{"formula": "bare (110)-oriented tungsten surface", "case": "surface W atom (bonded to 10 W, and to F of the adsorbate; 0.1 Å above the adsorbate-free surface's top heavy atom; one of 2 alike) beside adsorbed atomic F, adsorption density 0.88 nm⁻²", "xc": "RPBE ΔSCF on r2SCAN+rVV10 geometries", "remark": "its lab check passed, but had no case like this", "core-level W 4f7/2 binding energy (from the Fermi level, calibrated to one measured line) [eV]": 31.42, "core-level W 4f7/2 binding-energy shift (relative to the substrate's own line) [eV]": 0.03}
{"formula": "a-HfO2 between two W(110) contacts (6.2 extra O/nm²)", "case": "W atom (bonded to 1 O at 2.10 Å and 9 W at 2.57 to 3.15 Å; in the electrode's outer plane) in a stack", "xc": "PBEsol ΔSCF on r2SCAN geometries", "remark": "atoms' shifts narrowly missed their lab check; one small model of the interface; the stack has a lower, rebuilt form", "core-level W 4f7/2 binding energy (from the Fermi level, calibrated to one measured line) [eV]": 30.87, "core-level W 4f binding-energy shift (relative to the mean line inside the electrode) [eV]": -0.26, "initial-state part of the W 4f shift (relative to the mean line inside the electrode) [eV]": -0.20, "final-state (screening) part of the W 4f shift (relative to the mean line inside the electrode) [eV]": -0.06}